Simulation summary

TS1 structure on the aqueous-phase pathway for Ge–Si scission of Ge(SiH3)(OH)2-SiH3 (a molecular model of SiGe) by the HF2⁻ anion, 2 further explicit waters, etchant at 1 mol/L, associative path; at this point: Ge-F forms and 3 H transfers
functional: B3LYP-D4/C-PCM
Ge-Si distance (bond to the leaving group): 2.398 Å
magnitude of the imaginary frequency: 973 cm-1
Ge-F distance (forming bond): 2.895 Å
angle between the forming bond and the bond to the leaving group: 69 degrees

interstitial Hf in amorphous Ta36Si14N50, relaxed from the largest voids, site-averaged
functional: r2SCAN
remark: a learned potential made the glass
Bader charge of Hf (at the easiest hop's saddle): 2.04 e
Bader volume of Hf (at the easiest hop's saddle): 12.9 Å³
magnetic moment of Hf (at the easiest hop's saddle): 0.0 μB
distance from Hf to its nearest atom (at the easiest hop's saddle): 2.04 Å

amorphous InGaZnO4 with an areal OH density of 6.9 groups/nm², reaction O-H* + O-ZnEt* → (O)2Zn* + C2H6 (later ligand exchange; following O-H* + ZnEt2 → O-ZnEt* + C2H6; the grafted Zn is bonded to two O of the surface), 1.16 nm² slab cell
functional: transition-state theory on ωB97M-V//r2SCAN+rVV10
remark: r2SCAN+rVV10 missed its lab check on barriers; a higher saddle may lie on the way; may be largely strain; one patch of a glass that a learned potential made
log10 of the rate constant of crossing the barrier in s⁻¹ (100 °C): -11.7
log10 of the rate constant of crossing the barrier in s⁻¹ (200 °C): -6.6
log10 of the rate constant of crossing the barrier in s⁻¹ (300 °C): -3.2
log10 of the rate constant of crossing the barrier in s⁻¹ (400 °C): -0.9

ZnO [P63mc], interstitial Li at the prismatic stacking fault on (11-20), with a shift of 1/2[1-101], charge +1
functional: r2SCAN
Bader charge of Li (on the lowest site in the fault): 0.90 e
distance from Li to its nearest atom (on the lowest site in the fault): 1.937 Å
Bader charge of Li (far from the fault): 0.88 e
distance from Li to its nearest atom (far from the fault): 1.916 Å

reaction Hdmap* → dmap* + H* on Ni(111), Hdmap: 1-dimethylamino-2-propanol, dmap: 1-dimethylamino-2-propoxide
functional: harmonic transition-state theory on rev-vdW-DF2
remark: this method missed its lab check on barriers
log10 of the forward rate constant in s⁻¹ (200 °C): 7.3
log10 of the forward rate constant in s⁻¹ (300 °C): 8.1
log10 of the forward rate constant in s⁻¹ (400 °C): 8.7
log10 of the backward rate constant in s⁻¹ (300 °C, per site at unit coverages): 1.3
log10 of the reaction probability per collision from the gas (300 °C): -0.6

amorphous SiBCN with 8 at.% H (Si28B24N54C8H10 model), reaction B-N + H2O → B-OH + H-N of one molecule with one B-N bond, a single bond of length 1.45 Å selected for low TS energy, target B bound to 3 N, departing N bound to 1 H plus 2 B at 104° and 118° from the bond
functional: PBE0-D3(BJ) on r2SCAN+rVV10 geometries
remark: the glass is a bond-switching model; this glass's gap and easiest reactions may be those of defects
computed gap of the cell at Γ (before the molecule comes): 4.09 eV
computed gap of the cell at Γ (with the molecule beside it, before it reacts): 4.56 eV

inward diffusion of C at the Al/Ni-terminated NiAl(110) surface, 1.4 C atoms/nm², from its most stable site on the surface to that up to 2.15 Å deep
functional: rev-vdW-DF2 + harmonic transition-state theory
remark: not checked against measurements
log10 of the rate constant in s⁻¹ (200 °C): 3.3
log10 of the rate constant in s⁻¹ (300 °C): 5.0
log10 of the rate constant in s⁻¹ (400 °C): 6.2

gaseous CH2(SiCl3)2, name: bis(trichlorosilyl)methane
functional: B2GP-PLYP-D3(BJ)//ωB97X-D3(BJ)
vertical ionization energy: 11.25 eV
adiabatic ionization energy: 10.58 eV
adiabatic electron affinity: 0.63 eV

Sc-doped wurtzite GaN with Sc on 16.7% of cation sites, (0001)-oriented film at -3% biaxial strain, single Ga40Sc8N48 special quasirandom structure
functional: r2SCAN
remark: not checked against measurements
static permittivity perpendicular to c (at fixed strain): 9.63
static permittivity along c (at fixed strain): 11.00

adsorbate-free Mo (110) facet, surface Mo atom (bonded to 10 Mo, and to N of the adsorbate; 0.2 Å above the adsorbate-free surface's top heavy atom; one of 3 alike) beside intact adsorbed HfCp(NMe2)3, surface coverage 0.89 nm⁻²
functional: r2SCAN ΔSCF on r2SCAN+rVV10 geometries
remark: its lab check passed, but had no case like this
core-level Mo 3d5/2 binding energy (from the Fermi level, calibrated to one measured line): 227.86 eV
core-level Mo 3d5/2 binding-energy shift (relative to the substrate's own line): -0.04 eV
initial-state part of the Mo 3d5/2 shift (relative to the substrate's own line): 0.07 eV
final-state (screening) part of the Mo 3d5/2 shift (relative to the substrate's own line): -0.11 eV

loss of one H atom from adsorbed TaH(CH3)3Cl to the surface, forming Ta(CH3)3Cl* and H*, on Al-terminated Al3Ta(110)
functional: harmonic transition-state theory on RPBE//rev-vdW-DF2
log10 of the forward rate constant in s⁻¹ (200 °C): 8.1
log10 of the forward rate constant in s⁻¹ (300 °C): 9.0
log10 of the forward rate constant in s⁻¹ (400 °C): 9.7
log10 of the backward rate constant in s⁻¹ (300 °C, per site at unit coverages): 9.1

dissociative electron capture by gaseous YF3 to give YF2⁻ and atomic fluorine
functional: ωB97M-V//ωB97X-D3(BJ)
remark: not checked against measurements
thermochemical threshold energy at 0 K: 5.52 eV

AlH2(CH2CHCH2)(a) → AlH(CH2CHCH2)(a) + H(a) on CoAl(110)-Al/Co
functional: r2SCAN+rVV10//rev-vdW-DF2
remark: this method puts whole depositions too far uphill; the slab's lower magnetic state isn't used
reaction energy (each species adsorbed separately): -0.37 eV

4H-SiC [P63mc, hexagonal], vacancy-assisted diffusion of substitutional nitrogen on carbon sites, path: the lowest for long-range travel within one plane, charge +2
functional: r2SCAN
remark: a rival form or path lies close; the pair may not be bound; the supercell may bias an open shell's anisotropy; not checked against measurements
slope of the migration barrier with tensile biaxial strain in the (001) plane: -66 meV/%
slope of the migration barrier with tensile strain under uniaxial stress along [100] (minimum over orientations): -50 meV/%
slope of the migration barrier with tensile strain under uniaxial stress along [100] (maximum over orientations): 12 meV/%

5-fold site on the ScF3(100) surface, reaction Sc* + 3 F* + HI(g) → Sc vacancy + ScF2I(g) + HF(g) at a top Sc atom (originally bonded to 5 F), lateral cell area of 1.62 nm²
functional: HSE06-D3(BJ)//r2SCAN+rVV10
remark: r2SCAN+rVV10 missed its lab check on which materials etch; the vacancy's form may be peculiar to r2SCAN+rVV10
overall reaction energy per atom removed: 5.92 eV

bare (0001) face of ruthenium, reaction CoCp(CO)2 → C7H4CoO2* + H* (by C-H scission; CoCp(CO)2 = dicarbonyl(cyclopentadienyl)cobalt) at a full inhibitor layer of butanethiol (bound by BuSH → C4H9S* + ½ H2; 5.7 per nm²), lateral cell area 1.57 nm², under 10 Pa of gas
functional: transition-state theory on optB88-vdW//r2SCAN+rVV10
remark: not checked against measurements; a higher saddle may lie on the way; an unconfirmed saddle; the inhibitors move aside, over an unknown barrier; with estimated vibrations
log10 of the rate constant of the reaction from the adsorbed state in s⁻¹ (250 °C): -18.7